Calculated properties

Task: estimate the r²SCAN+rVV10 result for the etch step H(g) → H (on the site's neighbour Si), with the surface's Si-Si parted (the first reaction of H• near the Si-Si back bond of (*Si)2(*SiH)SiH; biaxially strained by +2%) on Si(100)-(2×1), with one H on each dimer atom (1.23 nm² cell).
Answer: change in surface-normal dipole per cell with products adsorbed vs. the pre-reaction surface (outward positive) -0.06 e Å

Task: estimate the r²SCAN on r²SCAN+rVV10 geometries result for intact adsorbed AlMe3 on hydroxylated (001) face of anatase-phase TiO2 bearing 4.7 terminal OH groups per square nanometer (adsorbate coverage of 0.78 per nm²) (remark: the real surface's full reconstruction is left out; at best metastable, as a reacted form is lower).
Answer: ΔE_vac relative to the adsorbate-free surface 0.28 eV

Q: What does ωB97X-D3(BJ) give for the reaction of SiHCl(CH3)2 with HCl to form SiHCl2CH3 and CH4 in the gas phase?
A: The ΔS‡(298 K, 1 bar) relative to separated reactants on the singlet surface is -146.3 J/(mol K) and the zero-point energy of the singlet transition state relative to the separated reactants is 5.8 kJ mol⁻¹.

Task: estimate the r²SCAN+rVV10 result for pyrrole adsorbed on bare monoclinic HfO2(-111) (molecular adsorbate, areal density 0.76 nm⁻²).
Answer: surface deformation energy 0.30 eV, molecular deformation energy on adsorption 0.11 eV, E_int between the deformed adsorbate and surface -1.75 eV and change in nonlocal dispersion energy on adsorption -0.45 eV

Q: What does B3LYP-D4/C-PCM give for the third transition state in the aqueous oxidation of the Ge-Sn bond of GeF3-SnH3 (a cluster model of GeSn) by HO2⁻ (3 further explicit waters, etchant at 1 mol/L, multistep oxidation; at this point: Ge-O breaks)?
A: The d(Ge–Sn) for the bond to the leaving group is 2.638 Å and the magnitude of the imaginary vibrational frequency is 49 1/cm.

Q: What does HSE06 hybrid DFT give for Ge replacing Se in zinc selenide (ZnSe) (remark: a further charge may be stable; a charge may not be stable)?
A: The highest stable charge q is 4 e.

Task: estimate the ωB97M-V//r²SCAN+rVV10 result for the reaction Ag* + Cl* + HCOOH(g) → Ag(HCOO)* + HCl(g) at a top Ag atom (originally bonded to 4 Cl) on (100) facet of AgCl (simulation cell with a 1.81 nm² cross-section parallel to the surface) (remark: not checked against measurements; the whole slab distorted, so it may not be the real surface).
Answer: ΔE_rxn for the ligand-uptake step 0.97 eV

Task: estimate the r²SCAN ΔSCF on HSE06 geometries result for a Si atom (bonded to 1 O at 1.62 Å and 3 Si at 2.32 to 2.35 Å; bonded to the added O; 4.7 Å into the Si from the Si/SiO2 interface at the channel's upper face) at interstitial O (charge 0; 3.5 Å into the Si from the Si/SiO2 interface at the channel's upper face) in a stack of HfO2/SiO2 on Si(001) (remark: atoms' shifts narrowly missed their lab check; one small model of the interface; the frozen core made Si's shifts 12% too large in test molecules).
Answer: ΔEB(Si 2p) relative to the same atom in the defect-free system 0.55 eV

Task: estimate the r²SCAN+rVV10 result for SnS2 in P-3m1 (1T polytype, in shear on (0001) along [-1100], other stresses relaxed) (remark: the indices depend on the axes' setting, which may be turned 180° about c from the usual one).
Answer: Sn-S bond length (most elongated bond of this type) under a shear strain of 0% 2.572 Å, Sn-S bond length (most elongated bond of this type) under a shear strain of 1.4% 2.574 Å, Sn-S bond length (most elongated bond of this type) under a shear strain of 3.5% 2.575 Å, Sn-S bond length (most elongated bond of this type) under a shear strain of 7% 2.578 Å, Sn-S bond length (most elongated bond of this type) under a shear strain of 8.8% 2.579 Å and Sn-S bond length (most elongated bond of this type) under a shear strain of 10.5% 2.580 Å

Q: What does ωB97M-V/SMD//B3LYP-D4 give for the aqueous cleavage of the Sn-O bond of Sn(CH3)(OH)2-OSn(OH)2CH3 (a cluster model of a tin-oxo resist) by HBr (3 further explicit waters, etchant at 1 mol/L, its parts already together, a path on which the metal first binds the new group) (remark: this method missed its lab check; the change with temperature is unreliable; the metal has fewer neighbors than in many solids, so may react far more easily than its film; the metal may hold too few waters; ωB97M-V's barriers on metals are below measured ones; forms with a further bridge, which can be much lower, were left out)?
A: The ΔG‡ at 80 °C (maximum rise in G from the reactants or any prior minimum) is 22.4 kJ mol⁻¹ and the log10 of the pseudo-first-order Eyring rate constant per bond in s⁻¹ at 80 °C and 1 mol/L preassociated etchant is 9.6.

Task: estimate the DFT-LDA result for Sc-doped polar orthorhombic HfO2 (Pca2₁) with Sc on 6.25% of cation sites and charge-compensating vacancies on 1.56% of O sites ((001)-oriented film at +1% epitaxial strain, biaxial, one Hf30Sc2O63 special quasirandom structure, uniform switching in which polar layers become spacers and vice versa) (remark: the same calculation in r2SCAN+rVV10 missed its lab check; real films switch at far lower fields).
Answer: Ec (intrinsic, max. path slope, forward) 26.8 MV/cm and backward intrinsic coercive field (maximum-slope estimate from the switching path) 26.3 MV/cm

Q: What does r2SCAN meta-GGA give for cubic ZnS (F-43m) doped with Ga on 6.25% of the Zn sites (1.6×10²¹ cm⁻³) (without spin-orbit coupling, periodic arrangement of neutral dopant atoms, undoped bulk r2SCAN cell dimensions) (remark: not checked against measurements; its carriers are neither clearly free nor bound)?
A: The net magnetisation per impurity atom is 0.95 Bohr magnetons, the local spin moment m_Ga is 0.29 Bohr magnetons and the magnetic moment μNN on the neighbors of Ga is 0.36 Bohr magnetons.

Q: What does ωB97M-V//ωB97X-D3(BJ) give for the gas-phase dissociation VCl3(OSiMe3)⁺ → VCl2(OSiMe3) + Cl⁺ (remark: not checked against measurements)?
A: The energy change on dissociation at 0 K is 7.49 eV.

Q: What does harmonic transition-state theory on r²SCAN+rVV10//rev-vdW-DF2 give for the splitting of surface-bound Si2H6 into adsorbed SiH3SiH2 and one hydrogen adatom on the silicon-terminated (112) face of tetragonal MoSi2 precovered with 6.5 bromine atoms per square nanometer (1.24 nm² of surface per periodic cell) (remark: the same calculation in rev-vdW-DF2 missed its lab check on clean surfaces' barriers; the surface itself rearranges; the layer rearranges into a higher form than its reference, and a lower one may exist; the layer has a lower arrangement that the search missed)?
A: The log10 of the reverse reaction rate per site in s⁻¹ at unit coverages and 300 °C is 3.6.

Q: What does r2SCAN meta-GGA give for Mg solute at the Σ5(210)[001] STGB in bcc W (one solute per 0.90 nm² of boundary area) (remark: only its sign was checked against measurements)?
A: The effect of solute on work of separation, per solute atom, Rice-Wang (positive = cohesion-enhancing, negative = embrittling), without solute rearrangement to other surface sites is -0.67 eV and the areal change in separation energy caused by the solute, with no solute rearrangement to other sites on the fracture surface is -0.12 J/m^2.

Task: estimate the r²SCAN + T-matrix and Boltzmann transport result for Sb on Zn's site in ZnTe in F-43m (charge +1, no free-carrier scattering, 1e20 defects/cm³) (remark: this method missed its lab check on dopants that give free carriers; the defect's scattering is probably a little low).
Answer: κ_lat at 300 K with the defect modeled as a pure force-constant perturbation 7.62 W/(m K)

Task: estimate the rev-vdW-DF2 result for the band of the umbrella of CH3 bonded to N (mixed with the antisymmetric deformation of CH3 bonded to N; 10 modes per cell) at the reacting site after the step Ta(NMe2)5 → Ta(NMe2)4* + NMe2* on clean Ru(0001) (cell covering 1.0 square nanometres) (remark: such values missed their lab check in r2SCAN+rVV10; the product may have lower forms).
Answer: intensity-weighted average harmonic wavenumber 1401 1/cm

Q: What does rev-vdW-DF2 give for the OH adsorbate on the RhAl(110) slab with mixed Al–Rh termination and a pre-existing adlayer of 5.9 Al(CH3) units per nm² (1.01 nm² of surface per periodic cell) (remark: the surface itself rearranges)?
A: The minimum adsorbate–surface O–Al distance is 1.78 Å and the d_O–H of the adsorbed species is 0.97 Å.

Task: estimate the ωB97M-V//r²SCAN+rVV10 result for the reaction Ni(PMe3)* + PMe3(g) → Ni(PMe3)2* at a top Ni atom (originally bonded to 5 F) on NiF2(110) (1.20 nm² cell) (remark: not checked against measurements).
Answer: ΔE_rxn for the ligand-uptake step 0.51 eV

Q: What does HSE06 hybrid DFT give for Pd replacing Al in YAG garnet (substitutional site 16a, coordination number 6 with O ligands, mean bond length at the site 1.92 Å)?
A: The full width at half maximum of the emission band at 300 K for hole capture at charge -1 is 0.75 eV.

Task: estimate the HSE06 hybrid DFT result for Al2O3/GaN(0001) interface with a nearby oxygen vacancy (2.7 Å into the amorphous Al2O3 from interface 1, the Ga face, (0001), of GaN against Al2O3, total charge +2, reaction: H in the O vacancy + H on a nearby anion → the vacancy + H2) (remark: one path at one site in one model; not checked against measurements).
Answer: forward barrier height 0.26 eV, back-reaction barrier, Eb,rev 0.67 eV and ΔE_rxn -0.41 eV

Task: estimate the r²SCAN+rVV10 on r²SCAN geometries result for an excess Sn atom in non-crystalline TiO2 (average of the lowest-energy sites of the cells) (remark: not checked against measurements; a learned potential made the glass; a charge between them is left out, as it didn't stay on the guest).
Answer: transition level ε(2+/4+) measured from the VBM 2.36 eV

Task: estimate the LAK on r²SCAN geometries result for an O atom (bonded to 1 In, 1 Ga and 2 Zn; 3.23 Å from the defect) at interstitial H (charge -1; as a hydroxyl; nearest metals Zn at 2.4 Å, Ga at 2.5 Å, Ga at 2.5 Å, Ga at 2.6 Å and Zn at 3.3 Å) in amorphous indium gallium zinc oxide with an atomic ratio of In:Ga:Zn = 2:1:3 (remark: such values missed their lab check; a learned potential made the glass; metals trap two of the electrons, and in HSE06 such forms are almost never as stable as charge +1; includes a lasting rearrangement of the glass).
Answer: ¹⁷O QCC (C_Q) -3.56 MHz

Task: estimate the ωB97X-D3(BJ) result for the reactant complex of the gas-phase ligand exchange SiH2Cl2 + Si(CH3)3(N(CH3)2) → SiHCl2N(CH3)2 + SiH(CH3)3 (singlet state).
Answer: distance between the Si and H atoms that become bonded in the reaction 3.26 Å and Mayer bond order of the Si–H bond formed in the reaction 0.00